crystal	case	theory	remark	result
the aqueous half-reaction [Cu(H2PO4)(H2O)4]⁺ + e⁻ ⇌ [Cu(H2PO4)(H2O)2] + 2 H2O	ligand, in any protonation state: phosphate	ωB97M-V/SMD//B3LYP-D4 with 12 explicit outer waters	the method's mean absolute error on like measurements is 0.19 V	standard electrode potential relative to the standard hydrogen electrode (SHE) 0.20 V
C_Se in free-standing monolayer Janus 2H-WSSe	-	rev-vdW-DF2	such values missed their lab check	acceptor level (0/-1) above E_v 1.18 eV; acceptor level (0/-1) below E_c 0.57 eV; charge-state transition energy E(0/-1) on the absolute vacuum scale -4.46 eV; double acceptor level (-1/-2) above E_v 2.28 eV; double acceptor level (-1/-2) below E_c -0.53 eV; charge-state transition energy E(-1/-2) on the absolute vacuum scale -3.36 eV
the gas-phase dissociative ionization e⁻ + ReF2 → ReF⁺ + F + 2 e⁻	-	r2SCAN-D4//ωB97X-D3(BJ)	not checked against measurements	thermodynamic energy threshold E_thr at 0 K 13.64 eV
β-Si3N4(0001) with 6.0 OH and 6.0 NH per nm²	reaction O-[C3H9Si]* + HfCl4 → O-HfCl3* + [C3H9Si]Cl at a full inhibitor layer of (dimethylamino)trimethylsilane (bound by SiMe3(NMe2) + H* → SiC3H9* + C2H7N; 2.0 per nm²), less one molecule per cell,, 1.50 nm² cell, gas at 10 Pa	transition-state theory on HSE06-D3(BJ)//r2SCAN+rVV10	not checked against measurements; the slab has a lower form; with estimated vibrations	common logarithm of the forward reaction rate coefficient (per second, from the adsorbed state) at 250 °C -20.1